r2SCAN gives Na2EuGeS4(310) (I-42m) (remark: may be polar) an E_surf of 0.43 J/m2.
r2SCAN gives Sc4O4TeS2(001) (Amm2) an E_surf of 0.47 J/m2.
r²SCAN+rVV10 predicts that Hg2CdSe2S(110) (Cmc2_1) has an E_surf of 0.33 J/m2.
r2SCAN gives LaYMn4Si4(001) (P4/mmm) an E_surf of 1.49 J/m2.
r²SCAN+rVV10 gives AgAlSnSe4(110) (I-4) an E_surf of 0.68 J/m2.
r²SCAN+rVV10 predicts that the (010) surface of Li2Tl2GeTe4 (Fmm2) (another cut) (remark: may be polar) has an E_surf of 0.51 J/m2.
PBEsol gives LiNbO3-type zinc metastannate(11-26) (R3c) (remark: may be polar) an E_surf of 1.47 J/m2.
r2SCAN predicts that the (013) surface of ZrNiIr (Imma) (no spin) has an E_surf of 2.26 J/m2.